DFT results

Calculations on rhombohedral IrPt (#166) with the Boltzmann equation for a metal (on r2SCAN's electron-phonon coupling, with PBEsol's spin-orbit correction) yield a r2SCAN electron mean free path at 300 K, including any spin-orbit correction of 4.8 nm, an intrinsic (phonon-limited) resistivity ρ_e-ph at T = 300 K (r²SCAN plus SOC correction, if any) of 12.75 μΩ cm, a r2SCAN resistivity of a square wire of width 8 nm at 300 K, including any spin-orbit correction of 16.0 μΩ cm, a τ_Drude (300 K, r2SCAN, SOC-corrected where applicable) of 7.9 fs, a ratio of the resistivity along the least conductive direction to that along the most conductive of 1.52 and a smallest principal value of the phonon-limited resistivity tensor at 300 K of 11.30 μΩ cm.
Calculations on monoclinic CaCo2O4 (#10) with r2SCAN+rVV10 yield a shear elastic modulus of 98 GPa and a tensile modulus of 247 GPa.
With r2SCAN meta-GGA, we obtain for monoclinic SiOSe (#14) a mass per unit volume of 3.03 g/cc, an energy relative to competing phases of 77 meV/atom and an atomisation energy per atom of 5.03 eV/atom.
With r2SCAN with the gap of HSE06, with independent particles, we obtain for hexagonal ordered Ga0.5Al1.5Se3 (#168) (gap: HSE06, wavelength: 193, period: 100, width: 30, height: 150) a thin-film refractive index (n) at λ = 193 nm of 2.05 and an optical constant k of the film at 193 nm of 1.20.
With r2SCAN+U, we obtain for TiV2O4 (Pnma) a cell volume per atom of 11.5 A^3/atom.
Calculations on Sc3In5O12 (R-3) (temperature: 300) with r2SCAN meta-GGA yield a phonon thermal conductivity along the c axis at 300 K from r2SCAN Boltzmann transport calculations of 8.78 W/m-K.
Calculations on tetragonal Sc2CuN (#107) with r2SCAN meta-GGA yield a cell volume per atom of 14.1 A^3/atom.
Calculations on trigonal NaTi3W2Fe2Co3As6 (#156) with r2SCAN meta-GGA yield a cell volume per atom of 15.8 A^3/atom.